First-principles data

According to PBEsol ΔSCF on r2SCAN+rVV10 geometries, a surface Hf atom (bonded to 7 O; 2.0 Å below the adsorbate-free surface's top heavy atom) beside reacted HF (split into F (on Hf) and H (on O)) on hydroxylated m-HfO2(-111) with 2.3 terminal OH, 2.3 bridging OH and 2.3 H2O per nm² (adsorbed at an areal density of 0.76/nm²) (remark: its lab check passed, but had no case like this; other products may be lower; less sure for a transition metal in a compound) has a ΔBE(Hf 4f7/2) vs. the substrate peak of 0.26 eV.